DFT results

crystal; symmetry; system; method; volume [A^3/atom]
ordered ZnSe0.5S0.5; P3m1; ε_[11-20] = +2%, uniaxial; Stillinger-Weber (force field); 21